{"formula": "AgPdTe (silver palladium telluride)", "sg": "F-43m", "xc": "r2SCAN meta-GGA", "first-neighbor distance r(Ag–Pd) [angstrom]": 2.76, "first-neighbor distance r(Pd–Te) [angstrom]": 2.76}